{"formula": "GeSb2S4", "sg": "R3m", "case": "+4.5% uniaxial strain along [11-20]", "xc": "HSE06 hybrid DFT", "remark": "doubtful: the gap is so narrow that the bands may be crossed or inverted", "calculated Eg (direct) [eV]": 0.108}
{"formula": "calcium nitride (Ca₂N)", "sg": "#166", "xc": "vdW-DF-cx", "min. optical phonon freq. at Γ (imag. as negative) [1/cm]": 173.9}
{"formula": "zirconium tin sulfide (ZrSn₃S₈)", "sg": "#166", "case": "+3% biaxial strain in the (0001) plane", "xc": "DFT-LDA", "calculated Eg (direct) [eV]": 0.420}
{"formula": "InGa2N3", "sg": "I-4m2", "xc": "CHGNet 0.3.0 (machine-learned potential)", "min. optical phonon freq. at Γ (imag. as negative) [1/cm]": 100.8}
{"formula": "Al4Te2SeS", "sg": "P3m1", "xc": "PET-OMat-S+D3(BJ) (machine-learned potential)", "mean atomic volume [Å3/atom]": 26.5}
{"formula": "hafnium tin oxide (HfSn₃O₈)", "sg": "#47", "xc": "vdW-DF-C09", "hole conductivity effective mass (directional harmonic mean) [m0]": 1.555}
{"formula": "Si2N2O", "sg": "Cmc21", "case": "+2% uniaxial strain along [100]", "xc": "DFT-LDA", "hole conductivity effective mass (directional harmonic mean) [m0]": 1.897}
{"formula": "NiAu", "sg": "R-3m", "case": "-3% biaxial strain in the (0001) plane", "xc": "EAM (force field)", "energy relative to the unstrained structure [meV/atom]": 19.22, "mean biaxial stress (tension positive) [GPa]": -7.664}
{"formula": "magnesium zinc oxide (MgZn₃O₄)", "sg": "#38", "case": "-3% uniaxial strain along [010], other dimensions held", "xc": "DFT (PBE)", "min. optical phonon freq. at Γ (imag. as negative) [1/cm]": 48.74, "average high-frequency dielectric constant": 4.141, "long-wavelength index of refraction (isotropic average)": 2.035}
{"formula": "Sc2InB2N5", "sg": "R-3m", "xc": "DFT (PBE)", "average electron effective mass [m0]": 0.36}
{"formula": "MgZnO2", "sg": "C2/m", "xc": "DFT (PBE)", "mean atomic volume [Å3/atom]": 9.9}
{"formula": "niobium molybdenum selenide (NbMoSe₄)", "sg": "#187", "case": "-3.6% biaxial strain in the (0001) plane", "xc": "rev-vdW-DF2", "lattice parameter along the a axis [Å]": 3.255, "c lattice constant [Å]": 13.10, "density ρ [g/cm³]": 6.974, "mean nearest-neighbour (NN) spacing [Å]": 2.551, "shortest Se nearest-neighbour distance [Å]": 2.530, "maximum first-shell bond length around selenium [Å]": 2.573}
{"formula": "Ge2HfN4", "sg": "Pm", "case": "+4.5% biaxial strain in the (010) plane, other dimensions held", "xc": "PET-OMAD-S (machine-learned potential)", "energy relative to the unstrained structure [meV/atom]": 57.76, "mean biaxial stress (tension positive) [GPa]": 13.99}
{"formula": "GeSi2O6", "sg": "C2", "case": "+0.5% biaxial strain in the (100) plane", "xc": "HSE06@PBE", "calculated band-gap energy [eV]": 6.29}
{"formula": "ZnSiO3", "sg": "Cm", "xc": "MACE-MPA-0 (machine-learned potential)", "remark": "doubtful: it relaxed to a cell whose proportions differ from the given one's by over 8%", "incompressibility [GPa]": 80, "experimental value": "ZnSiO3 (ilmenite): bulk modulus 216 GPa (K' assumed 4, static compression XRD)"}
{"formula": "ZrSi", "sg": "Fm-3m", "xc": "r2SCAN meta-GGA", "density ρ [g/cm³]": 5.024, "mean nearest-neighbour (NN) spacing [Å]": 2.702, "lattice parameter along the a axis [Å]": 5.403, "min. NN distance for Zr [Å]": 2.702, "experimental value": "ZrSi (B27 orthorhombic, Pnma): density 5.56 g/cm³"}